Computed values

According to r2SCAN+rVV10, CoFeMoSi<sub>2</sub>Ta (Pmn2<sub>1</sub>, #31) has a shear modulus of 135 GPa and a Young's modulus of 341 GPa. At the DFT (LDA) level, AuAl (Pnma) shows a shear modulus of 26 GPa and a Young's modulus of 72 GPa. According to r2SCAN+D4, TaTe<sub>4</sub>Ti (P2/m, #10) has a shear modulus of 21 GPa and a Young's modulus of 50 GPa. According to r2SCAN+rVV10, AgRhTe<sub>4</sub> (Cmcm, #63) has a shear modulus of 16 GPa and a Young's modulus of 45 GPa. According to DFT-r2SCAN, CsSbScTeZr<sub>2</sub> (P4mm, #99) has a shear modulus of 30 GPa and a Young's modulus of 75 GPa. According to DFT-r2SCAN, Ga<sub>10</sub>PdTi<sub>4</sub>Zn (Immm, #71) has a shear modulus of 69 GPa and a Young's modulus of 175 GPa. According to DFT-r2SCAN, Ni<sub>2</sub>PdTa (P2<sub>1</sub>/m, #11) has a shear modulus of 88 GPa and a Young's modulus of 234 GPa. At the r2SCAN+rVV10 level, InGa14Sb3As12 (I-4) shows a shear modulus of 43 GPa and a Young's modulus of 107 GPa.